HSE06+D3 run on Zn(OH)Cl (#186) finished: magnetization M = 0.00 μB/atom
r2SCAN+rVV10 run on PbGeS2 (#26) finished: shear modulus G = 25 GPa, Young modulus = 62 GPa
r2SCAN run on LaY5Cu4 (#83) finished: volume per atom = 24.1 Å3/atom
r2SCAN+U run on Mg2FeTa2O8 (C2/c) finished: volumetric mass density = 6.74 g/cm³, E_hull (compound itself excluded from the hull) = 12 meV/atom
PBEsol run on In4Se3 (Pnnm) finished: bulk elastic modulus = 35 GPa
r2SCAN run on Ca2Au7Al3(100) slab (#10) finished: surface energy = 0.82 J m-2
r2SCAN+rVV10 run on LaY3Se6 (P21/m) finished: κL along the highest-κ direction at 300 K (r2SCAN, BTE) = 3.50 W/m·K
r2SCAN+rVV10 with the gap of HSE06, with independent particles run on double perovskite LiSr2ReO6 (#87), gap: HSE06, wavelength: 2000, pitch: 900, height: 1000 finished: film refractive index at 2000 nm = 2.24, k_film(2000 nm) = 0.00
phonons alone in r2SCAN, at 300 K run on ordered ScSe0.75S0.25 (#65) finished: conduction-electron mean free path at 300 K calculated with r2SCAN plus any correction for spin-orbit interaction = 3.2 nm, phonon contribution to the electrical resistivity at 300 K = 57.89 μΩ·cm
r2SCAN run on Y5Mg4Ru4 (#87) finished: volume per atom = 21.3 Å3/atom
Boltzmann equation in r2SCAN+rVV10 run on ordered Ga0.5Al0.5Sb (#160) finished: off-diagonal share of the lattice thermal conductivity at 300 K from r2SCAN Boltzmann transport = 0.13 %, max-to-min anisotropy ratio of the phonon thermal conductivity at 300 K from r²SCAN BTE calculations = 1.08, r2SCAN BTE phonon thermal conductivity κph in the direction of poorest heat conduction at 300 K = 38.12 W/m·K, average phonon linewidth-to-frequency ratio at 300 K from the Boltzmann transport equation with r2SCAN = 0.39 %, r²SCAN+rVV10 κl,avg at T = 300 K = 40.2 W/m·K
TASK run on Sr3MgNb2O9 (strontium magnesium niobate) (#164) finished: calculated energy difference ΔEg between the smallest direct and fundamental band gaps in TASK = 0.23 eV